Calculated properties

HfIn5Pt4 (C2/m)
functional: HSE06 hybrid DFT
computed band gap: 0.0 eV

zincblende MgSe (F-43m, No. 216)
functional: DFT (PBEsol)
average volume per atom: 26 Å3/atom

Mg2YCu2 (I4/mmm, No. 139), keeping the Mg2YPd2 lattice
functional: r²SCAN+rVV10
computed band gap: 0.0 eV

WC-type HfS (P-6m2)
functional: MS2
computed band gap: 0.0 eV

CuCd2InSe4 (Cm, No. 8), +2% biaxial strain parallel to (010)
functional: DFT (PBEsol)
minimum optical phonon frequency ω_min at the Γ point (imaginary modes negative): 37.53 cm⁻¹

In2GaTe2Se (P-3m1, No. 164), +3% biaxial strain parallel to (11-20)
functional: SevenNet-0 (machine-learned potential)
average volume per atom: 29 Å3/atom

CoC2N2S2 (C2/m), at 1.5 GPa
functional: r²SCAN+rVV10
minimum optical phonon frequency ω_min at the Γ point (imaginary modes negative): 152.2 cm⁻¹

SnCSi (Imm2, No. 44), +1.2% biaxial strain parallel to (001)
functional: DFT (PBEsol)
computed band gap: 0.0 eV